Relaxed structures from a DFT study of interstitial H in amorphous In-Mg oxide (In:Mg = 5:1)

They can include metastable forms and reference structures, such as a clean host or a free molecule. Learned potentials proposed many of the starting structures, and made any amorphous part.

A periodic cell (HIn50Mg10O85, charge +1), relaxed in HSE06:
146
Lattice="12.3427 0 0 0 12.3427 0 0 0 12.3427" pbc="T T T"
O 10.7 2.591 0.022
In 5.175 3.211 0.125
O 12.262 9.507 0.117
In 1.735 10.588 0.121
In 5.279 0.058 0.252
Mg 1.878 1.556 0.251
O 8.365 4.024 0.255
O 1.711 6.281 0.338
Mg 11.249 0.716 0.553
O 3.831 1.551 0.65
In 5.198 8.85 0.786
O 3.604 4.363 0.892
O 7.126 7.582 0.889
O 9.245 0.496 1.049
O 9.32 9.273 1.041
O 6.27 10.733 0.951
In 8.297 11.037 0.966
O 0.849 12.319 1.036
In 10.288 4.401 1.085
Mg 1.601 4.393 1.278
In 7.174 5.548 1.272
O 2.687 9.362 1.538
O 12.259 7.475 1.945
O 4.476 7.075 2.039
In 11.354 9.379 2.043
O 6.088 4.031 2.135
O 9.239 5.979 2.076
In 2.178 7.404 2.096
O 1.734 2.577 2.289
Mg 8.505 7.906 2.333
O 5.58 0.847 2.631
O 11.739 4.533 2.586
In 3.602 1.707 2.736
O 11.494 1.448 2.806
In 4.294 4.966 2.864
O 10.763 11.171 2.935
O 2.196 5.449 2.97
In 9.558 0.636 3.2
O 4.954 9.782 3.162
O 8.08 11.14 3.229
In 0.384 12.151 3.226
O 8.722 2.501 3.407
In 11.059 6.414 3.351
O 10.081 8.358 3.525
O 0.701 10.045 3.51
In 2.889 10.07 3.537
O 2.725 12.237 3.503
In 6.578 2.567 3.743
O 7.115 7.372 3.684
In 0.266 2.987 3.787
In 6.106 11.508 3.77
In 5.071 7.832 3.993
O 4.399 3.123 4.059
O 2.611 8.053 4.183
H 2.978 0.178 4.42
In 9.545 10.177 4.505
O 4.451 5.922 4.732
O 0.146 6.894 4.897
In 9.408 3.627 5.042
In 2.156 6.024 4.969
O 7.321 4.09 5.058
O 6.712 0.886 5.151
O 9.938 5.739 5.166
O 0.466 0.495 5.291
O 1.637 3.859 5.342
In 8.117 6.762 5.316
O 9.609 12.294 5.288
In 0.612 9.041 5.379
O 11.382 3.171 5.543
O 3.576 1.061 5.734
O 5.365 10.839 5.684
O 2.295 10.354 5.794
O 8.465 8.909 5.879
In 3.48 3.138 6.073
O 5.15 8.249 6.149
O 11.043 10.011 6.063
In 11.294 12.091 6.604
In 2.012 0.074 6.71
In 8.201 0.71 6.696
In 11.466 6.443 6.653
In 5.259 0.253 6.789
In 4.899 6.254 6.824
In 6.717 9.619 6.825
O 2.796 6.175 6.91
O 8.838 2.809 6.955
O 7.136 6.053 6.958
In 0.408 3.336 7.149
In 6.902 3.775 7.08
In 3.706 9.605 7.1
O 4.832 4.159 7.283
O 0.404 8.152 7.262
O 6.374 1.708 7.742
In 9.833 9.144 7.712
O 7.242 11.487 7.722
O 2.228 2.574 7.83
O 9.98 7.06 7.92
O 0.134 5.223 7.962
O 3.607 11.747 7.959
O 0.507 11.869 7.977
O 9.905 0.439 8.056
O 7.901 8.947 8.54
O 5.273 9.717 8.515
Mg 7.401 7.035 8.636
In 1.792 6.475 8.663
O 2.783 8.489 8.712
In 9.82 2.508 8.753
O 5.429 6.573 8.919
O 11.915 2.487 9.038
In 0.661 9.313 9.008
O 6.886 3.866 9.207
O 11.003 10.012 9.157
Mg 5.004 4.644 9.402
In 6.901 10.592 9.72
O 9.905 4.351 9.778
Mg 0.404 0.051 9.877
In 6.421 1.768 9.859
In 2.534 2.935 9.918
O 3.023 5.155 9.899
In 10.502 6.457 9.876
In 4.672 8.257 9.851
O 0.336 7.332 9.968
In 3.435 11.775 10.026
Mg 9.633 12.186 9.974
O 8.597 1.582 10.223
O 4.583 2.877 10.339
O 8.312 6.628 10.294
O 1.521 10.682 10.311
O 5.598 12.2 10.305
O 2.074 0.978 10.546
In 7.928 4.688 10.709
In 11.759 3.584 10.864
O 6.354 9.014 11.025
O 8.661 10.73 10.995
O 11.22 12.132 11.1
O 10.356 8.065 11.21
Mg 10.79 10.056 11.153
In 8.29 8.336 11.588
O 1.306 3.313 11.705
O 5.888 5.101 11.713
O 3.944 7.9 11.704
O 11.288 5.444 11.799
In 3.612 5.899 11.842
O 3.723 11.095 11.965
O 6.598 1.725 12.101
In 12.302 7.32 12.106
Mg 8.626 1.996 12.241

A periodic cell (HIn50Mg10O85, charge -1), relaxed in r2SCAN:
146
Lattice="12.3427 0 0 0 12.3427 0 0 0 12.3427" pbc="T T T"
O 12.269 9.544 0.09
In 1.755 10.619 0.098
In 5.15 3.228 0.162
In 5.28 0.124 0.275
Mg 1.93 1.609 0.273
O 8.361 4.039 0.283
O 1.746 6.343 0.337
Mg 11.273 0.794 0.442
O 3.848 1.579 0.743
In 5.099 9.027 0.843
O 0.802 0.034 0.882
O 3.612 4.395 0.922
O 7.074 7.66 0.873
In 8.331 11.09 0.914
O 9.29 0.549 1.015
In 10.314 4.446 1.01
O 9.306 9.298 1.035
O 6.296 10.82 0.983
Mg 1.623 4.423 1.22
In 7.149 5.613 1.295
O 2.697 9.382 1.548
O 12.236 7.483 1.921
O 9.238 6.035 2.018
O 4.424 6.997 1.979
In 11.338 9.392 2.018
O 6.096 4.049 2.144
In 2.118 7.436 2.142
O 1.813 2.609 2.311
Mg 8.468 7.945 2.311
O 11.743 4.579 2.526
O 5.598 0.839 2.634
O 11.552 1.479 2.781
In 3.564 1.541 2.936
In 4.235 4.904 2.903
O 10.776 11.199 2.905
O 2.136 5.459 2.991
O 4.972 9.728 3.081
In 0.435 12.139 3.065
In 9.622 0.641 3.19
O 8.107 11.152 3.2
In 11.034 6.439 3.344
O 2.528 12.143 3.268
O 8.73 2.482 3.378
O 10.05 8.372 3.49
O 0.647 9.975 3.494
O 7.047 7.244 3.593
In 2.874 10.143 3.584
In 6.59 2.583 3.72
In 0.342 3.105 3.7
In 6.12 11.478 3.716
In 5.008 7.785 3.973
O 4.435 3.113 4.079
O 2.675 8.069 4.199
In 9.524 10.168 4.492
O 4.394 5.884 4.783
O 0.125 6.905 4.879
In 9.505 3.542 5.022
O 7.388 4.143 5.03
In 2.123 6.038 5.022
O 6.739 0.896 5.121
O 9.948 5.643 5.081
In 8.046 6.529 5.203
O 0.298 0.476 5.339
H 12.144 1.353 5.349
O 1.642 3.907 5.338
O 9.652 12.266 5.314
In 0.573 8.996 5.38
O 11.459 2.842 5.461
O 3.641 1.096 5.649
O 5.341 10.812 5.607
O 8.429 8.816 5.798
O 2.223 10.391 5.799
O 11.015 9.945 6.028
In 3.483 3.153 6.087
O 5.101 8.23 6.125
In 2.048 0.249 6.709
In 5.276 0.256 6.731
In 8.204 0.717 6.666
In 11.566 6.135 6.718
In 6.716 9.567 6.765
In 11.226 11.899 6.808
O 8.859 2.818 6.937
O 7.111 6.033 6.947
In 4.843 6.262 6.892
O 2.715 6.107 7.023
In 6.902 3.794 7.071
In 3.685 9.662 7.072
In 0.4 3.55 7.28
O 4.826 4.168 7.328
O 0.338 8.102 7.267
In 9.871 8.999 7.633
O 7.177 11.487 7.632
O 6.395 1.734 7.72
O 2.154 2.389 7.68
O 9.972 6.938 7.884
O 3.626 11.785 7.928
O 0.589 11.798 7.966
O 9.804 0.389 8.094
O 7.937 8.952 8.501
O 5.288 9.728 8.454
Mg 7.481 7.028 8.595
In 9.835 2.504 8.75
O 2.797 8.517 8.707
In 1.9 6.434 8.908
O 5.521 6.648 8.919
In 0.711 9.39 8.921
O 11.004 10.042 9.027
O 11.867 2.217 9.075
O 6.923 3.91 9.217
O 0.926 4.508 9.184
Mg 5.125 4.767 9.595
In 6.906 10.634 9.648
O 9.972 4.383 9.712
Mg 0.382 0.265 9.809
In 6.389 1.823 9.848
In 2.493 3.14 9.908
In 10.507 6.521 9.885
In 4.697 8.303 9.851
O 0.326 7.409 9.95
In 3.425 11.868 10.014
Mg 9.581 12.253 10.015
O 3.312 5.39 10.11
O 8.569 1.644 10.232
O 4.568 2.931 10.348
O 8.321 6.644 10.307
O 1.53 10.76 10.295
O 5.599 12.242 10.28
O 2.105 1.106 10.506
In 11.902 3.682 10.747
In 8.03 4.678 10.714
O 6.364 9.103 10.991
O 8.652 10.783 10.979
O 11.213 12.146 11.033
Mg 10.847 10.111 11.051
O 10.341 8.165 11.165
In 8.269 8.387 11.576
O 5.928 5.137 11.728
O 3.924 8.088 11.717
O 1.323 3.339 11.837
O 11.281 5.527 11.759
O 3.757 11.125 11.965
O 6.607 1.768 12.105
In 3.788 6.079 12.067
In 12.337 7.37 12.085
Mg 8.632 2.049 12.244
O 10.719 2.66 12.25

A periodic cell (HIn50Mg10O85, charge -1), relaxed in HSE06:
146
Lattice="12.3427 0 0 0 12.3427 0 0 0 12.3427" pbc="T T T"
O 12.252 9.538 0.09
In 1.732 10.622 0.088
In 5.149 3.228 0.158
In 5.263 0.112 0.257
Mg 1.931 1.6 0.254
O 8.383 4.036 0.251
O 1.753 6.361 0.344
Mg 11.265 0.79 0.426
O 3.853 1.587 0.743
O 0.791 0.035 0.877
O 3.641 4.419 0.928
O 7.077 7.629 0.876
In 5.161 8.959 0.903
O 6.284 10.8 0.933
In 8.317 11.085 0.912
O 9.28 0.54 1.012
In 10.328 4.453 0.994
O 9.279 9.293 1.031
Mg 1.661 4.418 1.216
In 7.171 5.576 1.259
O 2.651 9.391 1.547
O 12.223 7.484 1.917
O 9.228 6.023 2
O 4.432 7.03 2.005
In 11.325 9.386 2.014
In 2.115 7.445 2.146
O 6.106 4.058 2.153
O 1.805 2.621 2.315
Mg 8.459 7.926 2.318
O 11.703 4.58 2.549
O 5.583 0.827 2.655
O 11.55 1.467 2.8
In 3.555 1.541 2.915
In 4.251 4.918 2.91
O 10.766 11.19 2.896
O 2.155 5.477 2.985
O 4.962 9.74 3.09
In 0.427 12.136 3.058
In 9.623 0.633 3.188
O 8.094 11.149 3.198
In 11.027 6.444 3.349
O 2.514 12.154 3.278
O 8.717 2.452 3.42
O 10.043 8.373 3.479
O 0.633 9.988 3.509
O 7.048 7.292 3.639
In 2.857 10.149 3.566
In 6.58 2.575 3.737
In 0.329 3.11 3.692
In 6.121 11.488 3.743
In 5.002 7.805 4
O 4.423 3.106 4.059
O 2.667 8.08 4.191
In 9.52 10.166 4.486
O 4.392 5.902 4.778
O 0.124 6.917 4.876
In 9.493 3.546 5.034
O 7.378 4.116 5.049
In 2.125 6.046 5.016
O 6.732 0.895 5.142
O 9.927 5.65 5.074
In 8.049 6.558 5.226
O 0.293 0.481 5.341
H 12.153 1.355 5.346
O 1.649 3.92 5.322
O 9.639 12.251 5.314
In 0.582 9.009 5.385
O 11.456 2.867 5.45
O 5.371 10.816 5.622
O 3.646 1.095 5.683
O 8.43 8.84 5.804
O 2.243 10.38 5.806
O 11.011 9.946 6.029
In 3.472 3.147 6.069
O 5.096 8.232 6.146
In 2.047 0.249 6.712
In 5.276 0.25 6.746
In 8.201 0.708 6.672
In 11.591 6.147 6.713
In 6.716 9.572 6.777
In 11.222 11.901 6.793
O 8.853 2.806 6.946
In 4.843 6.254 6.891
O 7.117 6.033 6.953
O 2.72 6.126 7.015
In 6.893 3.782 7.077
In 3.68 9.65 7.096
In 0.411 3.576 7.271
O 4.824 4.162 7.282
O 0.376 8.113 7.259
In 9.866 9.004 7.629
O 6.387 1.724 7.733
O 2.141 2.401 7.661
O 7.185 11.485 7.65
O 10.026 6.956 7.883
O 0.574 11.832 7.948
O 3.62 11.778 7.933
O 9.81 0.389 8.088
O 7.941 8.944 8.482
O 5.288 9.725 8.464
Mg 7.457 7.035 8.607
In 9.84 2.502 8.744
O 2.812 8.506 8.733
In 1.918 6.425 8.906
O 5.512 6.645 8.916
In 0.707 9.355 8.938
O 11.017 10.011 9.024
O 11.858 2.24 9.08
O 6.911 3.905 9.218
O 0.958 4.5 9.191
Mg 5.137 4.78 9.635
O 9.985 4.384 9.701
In 6.911 10.632 9.653
Mg 0.368 0.262 9.792
In 6.378 1.817 9.85
In 2.493 3.129 9.896
In 10.512 6.521 9.879
In 4.715 8.3 9.859
O 0.338 7.389 9.954
In 3.402 11.872 10.003
Mg 9.575 12.267 10.013
O 3.325 5.415 10.122
O 8.566 1.66 10.223
O 4.558 2.935 10.347
O 8.331 6.628 10.299
O 1.514 10.746 10.282
O 5.593 12.237 10.278
O 2.09 1.11 10.481
In 11.917 3.678 10.744
In 8.057 4.659 10.682
O 6.416 9.07 10.954
Mg 10.838 10.108 11.036
O 8.649 10.803 10.972
O 11.208 12.146 11.021
O 10.339 8.153 11.164
In 8.281 8.364 11.582
O 5.939 5.12 11.727
O 11.294 5.523 11.749
O 4 8.086 11.745
O 1.339 3.34 11.832
O 3.699 11.191 11.951
O 6.592 1.763 12.1
In 3.778 6.089 12.067
In 12.336 7.367 12.087
Mg 8.628 2.041 12.236
O 10.734 2.665 12.252
